Computed values

We ran HSE06 on r2SCAN geometries on a Ga atom (neighbours O at 1.81, 1.85, 1.89 and 1.90 Å; nearest metal Ga at 2.91 Å; 4.27 Å from the defect) at an O vacancy (charge +1; the missing O was bonded to 3 Ga; nearest metals Ga at 1.8 Å, Ga at 1.9 Å, Ga at 2.6 Å, Ga at 3.1 Å and Ga at 3.5 Å) in a-Ga2O3 (remark: not checked against measurements; a learned potential made the glass; this method's Ga and In couplings were 30 to 70% too small in two measured radicals; the isotropic part lacks core polarization; this form is never the stable one in HSE06) and found that its isotropic ⁶⁹Ga hyperfine coupling is 103 MHz, its principal ⁶⁹Ga hyperfine value (smallest in size) is 98.0 MHz, its principal ⁶⁹Ga hyperfine value (middle in size) is 99.0 MHz and its principal ⁶⁹Ga hyperfine value (largest in size) is 112 MHz.

We ran HSE06 on r2SCAN geometries on a Ga atom (neighbours O at 1.84, 1.86 and 1.91 Å; nearest metal Zn at 2.70 Å; 1.58 Å from the defect) with the most spin in its sphere at an O vacancy (charge +1; the missing O was bonded to 2 Ga and 3 Zn; nearest metals Ga at 1.6 Å, Zn at 2.3 Å, Zn at 2.4 Å, Ga at 2.4 Å and Zn at 2.4 Å) in amorphous InGaZnO4 of low density (5.53 g/cm³) (remark: not checked against measurements; a learned potential made the glass; this method's Ga and In couplings were 30 to 70% too small in two measured radicals; the isotropic part lacks core polarization; this form is never the stable one in HSE06) and found that its isotropic ⁶⁹Ga hyperfine coupling is 1698 MHz, its principal ⁶⁹Ga hyperfine value (smallest in size) is 1633 MHz, its principal ⁶⁹Ga hyperfine value (middle in size) is 1640 MHz and its principal ⁶⁹Ga hyperfine value (largest in size) is 1820 MHz.